r²SCAN run on hexagonal Mg₂Cu₃Si in P6₃/mmc finished: magnetic moment = 0.0 μB per atom
r²SCAN run on tetragonal CaPt₄Si₄ in I422 finished: magnetic moment = 0.0 μB per atom
r2SCAN+rVV10 run on ZrTeI in Pmmn finished: magnetic moment = 0.0 μB per atom
r2SCAN+rVV10 run on cubic ThCoBi in F4̄3m finished: magnetic moment = 0.0 μB per atom
r²SCAN run on orthorhombic KBaGeP₂ in Fmmm finished: magnetic moment = 0.0 μB per atom
r²SCAN run on BaSnGe3O9 in P-6c2 finished: magnetic moment = 0.0 μB per atom
r²SCAN run on monoclinic LaSbO₂Cl₂ in Pm finished: magnetic moment = 0.0 μB per atom
r2SCAN+rVV10 run on Ruddlesden-Popper Sr₂MoO₄ finished: magnetic moment = 0.0 μB per atom
r2SCAN+rVV10 run on InGa2Se3 in P1 finished: magnetic moment = 0.0 μB per atom
r2SCAN+rVV10 run on monoclinic CaCuBO₃ in P2₁/m finished: magnetic moment = 0.0 μB per atom
PBE run on cubic LiYPd₂ in Fm3̄m finished: magnetic moment = 0.0 μB per atom
r2SCAN+rVV10 run on triclinic Ba(SH)(SeH) in P1̄ finished: magnetic moment = 0.0 μB per atom
LDA run on Zr2VRe3 in R-3m finished: magnetic moment = 0.0 μB per atom
r2SCAN+rVV10 run on monoclinic Hg₃TaOF₅ in Cm finished: magnetic moment = 0.0 μB per atom
r²SCAN run on RbPd4Si4 in I4/m finished: magnetic moment = 0.0 μB per atom
r²SCAN run on cubic YAcF₆ in Pm3̄ finished: magnetic moment = 0.0 μB per atom
r²SCAN run on hexagonal Li₃Lu₃Si₂C in P6̄2m finished: magnetic moment = 0.0 μB per atom
r²SCAN run on cubic Nb₃Ru in Fm3̄m finished: magnetic moment = 0.0 μB per atom
r²SCAN run on Zn2Pt3O8 in R-3m finished: magnetic moment = 0.0 μB per atom
HSE06 run on orthorhombic In₂O₂(CO₃) in Cmcm finished: magnetic moment = 0.0 μB per atom
r2SCAN+rVV10 run on Tl2Te2Br in Immm finished: magnetic moment = 0.0 μB per atom
LDA run on hexagonal Nb₃N₄ in P6̄m2 finished: magnetic moment = 0.0 μB per atom
r2SCAN+rVV10 run on monoclinic K₂BeO₂ in P2₁/c finished: magnetic moment = 0.0 μB per atom
r2SCAN+rVV10 run on orthorhombic K₂LiBP₂ in Immm finished: magnetic moment = 0.0 μB per atom
HSE06+D3 run on orthorhombic PdIBr in Pmn2₁ finished: magnetic moment = 0.0 μB per atom
vdW-DF3-opt2 run on rhombohedral SrSn₂P₂ in R3̄m finished: magnetic moment = 0.0 μB per atom
r²SCAN run on BeB2Se4 in I-4 finished: magnetic moment = 0.0 μB per atom
r²SCAN run on PdPt4PbGe in P4/mmm finished: magnetic moment = 0.0 μB per atom
r²SCAN run on rhombohedral BaZr(BO₃)₂ in R3̄ finished: magnetic moment = 0.0 μB per atom
r2SCAN+rVV10 run on trigonal NiGeSi₂ in P3̄m1 finished: magnetic moment = 0.0 μB per atom
r2SCAN+rVV10 run on rhombohedral Li₂TiTeO₆ in R3 finished: magnetic moment = 0.0 μB per atom
r2SCAN+rVV10 run on trigonal TaTeSe in P3m1 finished: magnetic moment = 0.0 μB per atom